Simulation summary

compound & case & method & mean length of the Sc atom's bonds to the host (in the top atomic layer) [Å] & mean length of the Sc atom's bonds to the host (in the second atomic layer) [Å] & mean length of the Sc atom's bonds to the host (in the third atomic layer) [Å] & mean length of the Sc atom's bonds to the host (in the fourth atomic layer) [Å] & mean length of the Sc atom's bonds to the host (in the fifth atomic layer) [Å] \\
\hline
adsorbate-free AlN(11$\bar{2}$0) & neutral Sc atom on Al's site, in-plane supercell area of 1.07 nm² & r²SCAN+rVV10 & 2.03 & 2.06 & 2.06 & 2.05 & 2.05 \\